compound & space group & system & method & result \\
\hline
In6N5P & P3m1 & - & LAK & density of states within about 0.4 eV of the Fermi level 0.051 states/eV per atom \\
Hf5NbC6 & C2/m & +1% biaxial strain in the (001) plane & r²SCAN & volume 12.4 Å³/atom \\
Zr3Si3N8 & P-6 & - & MACE-MPA-0 (machine-learned potential) & shear modulus (Hill average) 13.98 GPa; Young's modulus (Hill average) 40.09 GPa; elastic constant C11 107.3 GPa; elastic constant C12 100.9 GPa; elastic constant C13 72.12 GPa; elastic constant C33 221.5 GPa \\
GaAl2P3 & P3m1 & - & GFN1-xTB (tight binding) & elastic constant C44 32.23 GPa \\